Simulation summary

orthorhombic C3H3O2Br (space group Cmc21) was studied in r2SCAN+rVV10 shifted to the HSE06 gap, where its refractive index n_a at 589 nm equals 1.58, its refractive index for 589 nm light polarised parallel to the b-axis equals 1.85 and its refractive index along the c axis at 589 nm equals 2.21.

trigonal Au6Cs4S5 (space group P31m) was studied in r2SCAN+rVV10 shifted to the HSE06 gap, where its refractive index for 589 nm light polarised normal to the c axis equals 2.37 and its refractive index along the c axis at 589 nm equals 2.18.

orthorhombic Bi2O3 (space group Pbcn) was studied in r2SCAN shifted to the HSE06 gap, where its refractive index n_a at 589 nm equals 2.47, its refractive index for 589 nm light polarised parallel to the b-axis equals 2.31 and its refractive index along the c axis at 589 nm equals 2.45. As measured, Bi2O3 (P21/c) has a refractive index of 2.45 (at 589 nm). As measured, Bi2O3 (α (bismite), P21/c) has a refractive index of 2.42 (at 589 nm).

trigonal MnS4Zn3 (space group P3m1) was studied in r2SCAN shifted to the HSE06 gap, where its refractive index for 589 nm light polarised normal to the c axis equals 2.39 and its refractive index along the c axis at 589 nm equals 2.38.

LaSBr (space group P21/c) was studied in r2SCAN+rVV10 shifted to the HSE06 gap, where its 589 nm index of refraction with vibration direction approximately normal to (100) equals 2.23, its refractive index at 589 nm at 4° to the c axis equals 2.33 and its refractive index for 589 nm light polarised parallel to the b-axis equals 2.34.

Within r2SCAN shifted to the HSE06 gap + SOC, rhombohedral AgBiS8Y4 (space group R3m) is found to have a refractive index for 589 nm light polarised normal to the c axis of 2.72 and a refractive index along the c axis at 589 nm of 2.75.

Within r2SCAN shifted to the HSE06 gap, tetragonal Ca2LiN4Np (space group I4/mmm) is found to have a refractive index for 589 nm light polarised normal to the c axis of 3.27 and a refractive index along the c axis at 589 nm of 2.81.

rhombohedral ILi2O6Sc (space group R3) was studied in r2SCAN shifted to the HSE06 gap, where its refractive index for 589 nm light polarised normal to the c axis equals 1.92 and its refractive index along the c axis at 589 nm equals 1.93.

Within r2SCAN shifted to the HSE06 gap, monoclinic Ca3N7P3 (space group P2/c) is found to have a n (λ = 589 nm, E nearly ⊥ ab) of 2.07, a refractive index for 589 nm light polarised parallel to the b-axis of 2.07 and an index of refraction at 3° to the a-axis for a wavelength of 589 nm of 2.13.

Cs2Cu(CO3)2 (space group C2/m) was studied in r2SCAN shifted to the HSE06 gap, where its refractive index at 589 nm at 6° to the c axis equals 1.56, its 589 nm index of refraction with vibration direction approximately normal to (100) equals 1.62 and its refractive index for 589 nm light polarised parallel to the b-axis equals 1.90.

monoclinic CoMg2Na3O6 (space group C2/m) was studied in r2SCAN+U shifted to the HSE06 gap, where its RI (λ = 589 nm, ⊥ ab plane) equals 2.46, its index of refraction at 24° to the b-axis for a wavelength of 589 nm equals 3.00 and its index of refraction at 24° to the a-axis for a wavelength of 589 nm equals 3.19.

Within r2SCAN+rVV10 shifted to the HSE06 gap, monoclinic C6H8CuN6O8 (space group P21/c) is found to have a refractive index at 589 nm at 41° to the c axis of 1.54, a refractive index for 589 nm light polarised parallel to the b-axis of 1.92 and an index of refraction at 15° to the a-axis for a wavelength of 589 nm of 2.05.

K2CoBr5 (space group I4mm) was studied in r2SCAN+U+rVV10 shifted to the HSE06 gap, where its refractive index for 589 nm light polarised normal to the c axis equals 0.71 and its refractive index along the c axis at 589 nm equals 1.56.

Within r2SCAN shifted to the HSE06 gap, rhombohedral Er3Li3S8Sn (space group R-3m) is found to have a refractive index for 589 nm light polarised normal to the c axis of 2.57 and a refractive index along the c axis at 589 nm of 2.38.

triclinic F5Mn3O (space group P-1) was studied in r2SCAN+U shifted to the HSE06 gap, where its refractive index at 589 nm at 27° to the c axis equals 0.98, its index of refraction at 41° to the a-axis for a wavelength of 589 nm equals 1.74 and its index of refraction at 38° to the b-axis for a wavelength of 589 nm equals 3.48.

monoclinic BaBr6Pa (space group C2/m) was studied in r2SCAN+rVV10 shifted to the HSE06 gap, where its refractive index for 589 nm light polarised parallel to the b-axis equals 1.77, its refractive index at 589 nm at 8° to the c axis equals 1.80 and its 589 nm index of refraction with vibration direction approximately normal to (100) equals 1.81.

orthorhombic AgBr4CaNa (space group Imma) was studied in r2SCAN+rVV10 shifted to the HSE06 gap, where its refractive index n_a at 589 nm equals 1.81, its refractive index for 589 nm light polarised parallel to the b-axis equals 1.84 and its refractive index along the c axis at 589 nm equals 1.83.

Within r2SCAN+U shifted to the HSE06 gap, orthorhombic O9P2SrV2 (space group Pnma) is found to have a refractive index n_a at 589 nm of 1.83, a refractive index for 589 nm light polarised parallel to the b-axis of 1.81 and a refractive index along the c axis at 589 nm of 1.80.

rhombohedral Br8GePb3 (space group R-3m) was studied in r2SCAN+rVV10 shifted to the HSE06 gap, where its refractive index for 589 nm light polarised normal to the c axis equals 2.39 and its refractive index along the c axis at 589 nm equals 2.31.

rhombohedral HoTe2Tl (space group R-3m) was studied in r2SCAN+rVV10 shifted to the HSE06 gap, where its refractive index for 589 nm light polarised normal to the c axis equals 3.37 and its refractive index along the c axis at 589 nm equals 3.45.

monoclinic C19H11NO2 (space group Pc) was studied in r2SCAN+rVV10 shifted to the HSE06 gap, where its n(589 nm) for E ⊥ bc equals 2.04, its refractive index for 589 nm light polarised parallel to the b-axis equals 2.37 and its refractive index along the c axis at 589 nm equals 4.59.

monoclinic CeCl8Pb2Rb (space group P2/m) was studied in r2SCAN+U shifted to the HSE06 gap, where its refractive index at 589 nm at 36° to the c axis equals 1.71, its index of refraction at 36° to the a-axis for a wavelength of 589 nm equals 1.75 and its refractive index for 589 nm light polarised parallel to the b-axis equals 1.77.

Within r2SCAN+U shifted to the HSE06 gap, clinopyroxene GeMnO3 is found to have a refractive index at 589 nm at 39° to the c axis of 1.90, a refractive index for 589 nm light polarised parallel to the b-axis of 1.91 and an index of refraction at 50° to the a-axis for a wavelength of 589 nm of 1.93. As measured, GeMnO3 (orthopyroxene (enstatite type), Pbca) has a refractive index of 1.826 (single crystal, at 589 nm, least principal value).

monoclinic CoCl2·6H2O (space group C2/m) was studied in r2SCAN+U+rVV10 shifted to the HSE06 gap, where its n (λ = 589 nm, E nearly ⊥ ab) equals 1.57, its refractive index for 589 nm light polarised parallel to the b-axis equals 1.58 and its index of refraction at 9° to the a-axis for a wavelength of 589 nm equals 1.63. When CoCl2·6H2O (C2/m) is measured, the refractive index is 1.576 (albrittonite, at 589 nm, greatest principal value).